DFT results

DFT-PBEsol gives randomly placed Ti atoms on Mo sites in Mo in Im-3m (12.0 per 100 lattice sites) a closest Ti···Ti contact of 2.73 angstrom, a smallest separation between any titanium atom and its nearest molybdenum neighbour of 2.67 angstrom and a closest Mo···Mo contact of 2.65 angstrom.